Simulation summary

[r2SCAN meta-GGA] F-43m SiGe host with phosphorus incorporated at 1.56% of the silicon lattice positions (3.7×10²⁰ cm⁻³), ordered alloy, periodic dopants in charge state q = 0, undoped lattice parameters from r2SCAN, w/o SOC (remark: not checked against measurements): dopant scattering potential for electrons (rms matrix element times cell volume, between states 0.57 Å⁻¹ apart and 0.04 eV from the band edge) = 9 eV Å³
[r2SCAN meta-GGA] R3m-structured InGaZnO4 with 4.9×10²⁰ Ti atoms per cubic centimeter in place of 4% of its Ga atoms, layered Ga/Zn ordering, periodically repeated neutral impurities, r2SCAN lattice of the pure host crystal, spin-orbit coupling not included (remark: not checked against measurements): dopant scattering potential for electrons (rms matrix element times cell volume, between states 0.50 Å⁻¹ apart and 0.80 eV from the band edge) = 44 eV Å³
[TASK on r2SCAN geometries] S-doped InAs (F-43m, 6.25% of As sites substituted, 1.1×10²¹ cm⁻³), periodic dopant array, charge state q = 0, cell fixed to the undoped r2SCAN+rVV10 lattice, no SOC (remark: not checked against measurements): dopant scattering potential for electrons (rms matrix element times cell volume, between states 1.03 Å⁻¹ apart and 1.19 eV from the band edge) = 46 eV Å³
[r2SCAN meta-GGA] Si3Ge (P-4m2) doped with 2.5×10²⁰ cm⁻³ phosphorus (0.694% of the Si sites), ordered alloy, periodic array of neutral dopants, site beside 4 Si, at the undoped r2SCAN lattice, site symmetry -42m, no spin-orbit coupling (remark: not checked against measurements; another form is close in energy, and other methods may prefer it): dopant scattering potential for electrons (rms matrix element times cell volume, between states 0.38 Å⁻¹ apart and 0.18 eV from the band edge) = 14 eV Å³
[LAK on r2SCAN geometries] F-43m SiGe host with carbon incorporated at 1.56% of the silicon lattice positions (3.7×10²⁰ cm⁻³), ordered alloy, periodic dopants in charge state q = 0, undoped lattice parameters from r2SCAN, w/o SOC (remark: not checked against measurements): dopant scattering potential for electrons (rms matrix element times cell volume, between states 0.57 Å⁻¹ apart and 0.04 eV from the band edge) = 10 eV Å³
[r2SCAN meta-GGA] ZnO (P63mc) with Nb on 2.08% of the Zn sites (8.8×10²⁰ cm⁻³), periodic array of neutral dopants, at the undoped r2SCAN lattice, site symmetry m, no spin-orbit coupling (remark: not checked against measurements; another form is close in energy, and other methods may prefer it): dopant scattering potential for electrons (rms matrix element times cell volume, between states 0.60 Å⁻¹ apart and 1.05 eV from the band edge) = 17 eV Å³
[r2SCAN meta-GGA] F-43m InP host with selenium incorporated at 3.12% of the phosphorus lattice positions (6.1×10²⁰ cm⁻³), periodic dopant array, charge state q = 0, cell fixed to the undoped r2SCAN+rVV10 lattice, no SOC (remark: not checked against measurements): dopant scattering potential for electrons (rms matrix element times cell volume, between states 0.93 Å⁻¹ apart and 0.90 eV from the band edge) = 52 eV Å³
[TASK on r2SCAN geometries] silicon (space group Fd-3m) substitutionally doped with bismuth to 7.7×10²⁰ atoms/cm³ (1.56 atomic percent), periodically repeated neutral dopants, lattice constants fixed at the undoped r2SCAN values, no SOC (remark: not checked against measurements): dopant scattering potential for electrons (rms matrix element times cell volume, between states 0.58 Å⁻¹ apart and 0.04 eV from the band edge) = 58 eV Å³
[TASK on r2SCAN geometries] F-43m InAs host with bismuth incorporated at 1.56% of the arsenic lattice positions (2.8×10²⁰ cm⁻³), periodic dopant array, charge state q = 0, cell fixed to the undoped r2SCAN+rVV10 lattice, no SOC (remark: not checked against measurements): dopant scattering potential for electrons (rms matrix element times cell volume, between states 0.45 Å⁻¹ apart and 1.25 eV from the band edge) = 54 eV Å³
[HSE06 on r2SCAN geometries] Si3Ge:Te (P-4m2, [Te] = 7.5×10²⁰ cm⁻³, 2.08% of Si sites), ordered alloy, periodic array of neutral dopants, site beside 2 Si and 2 Ge, at the undoped r2SCAN lattice, site symmetry mm2, no spin-orbit coupling (remark: not checked against measurements; another form is close in energy, and other methods may prefer it): dopant scattering potential for electrons (rms matrix element times cell volume, between states 0.57 Å⁻¹ apart and 0.21 eV from the band edge) = 31 eV Å³
[HSE06 on r2SCAN geometries] Sn-substituted 4H-SiC (P63mc, dopant concentration 7.6×10²⁰ cm⁻³, 1.56% of C positions), uncharged dopants in a regular array, each on a hexagonal site next to 4 silicon atoms, r2SCAN lattice as before doping, 3m symmetry at the dopant, SOC ignored (remark: not checked against measurements; another form is close in energy, and other methods may prefer it): dopant scattering potential for electrons (rms matrix element times cell volume, between states 1.18 Å⁻¹ apart and 0.00 eV from the band edge) = 90 eV Å³
[r2SCAN meta-GGA] β-Ga2O3 (C2/m) with substitutional Br_O at a concentration of 3.2×10²¹ cm⁻³ (5.56% of O sites), periodic array of neutral dopants, site beside 3 Ga (1 of them tetrahedral), at the undoped r2SCAN lattice, no spin-orbit coupling (remark: not checked against measurements; forms that distort the whole host were lower): dopant scattering potential for electrons (rms matrix element times cell volume, between states 0.87 Å⁻¹ apart and 1.74 eV from the band edge) = 47 eV Å³